DFT results

Co2AlSi2 in P-3m1
functional: PET-OMat-S (machine-learned potential)
volume: 12.5 Å³/atom

SbGaS3 in R3c, No. 161
functional: DFT (PBEsol)
volume: 21.6 Å³/atom

NiAlAs in F-43m
functional: HSE06 hybrid DFT
volume: 14.6 Å³/atom

ZrHfAg in P4/nmm, No. 129
functional: PET-OMAD-S (machine-learned potential)
volume: 20.2 Å³/atom

CaRhP in P-6m2, No. 187
functional: PET-OMat-S (machine-learned potential)
volume: 19.8 Å³/atom

Pd8Te in I4/mmm, No. 139
functional: GFN1-xTB (tight binding)
volume: 15.7 Å³/atom

InGa2BSb3P in Cm, +2% biaxial strain in the (010) plane
functional: SOGGA
volume: 25.2 Å³/atom

BaGeAs2O8 in C2/m, No. 12, -1% equibiaxial strain in (001)
functional: rMS-RPBEl
volume: 14.7 Å³/atom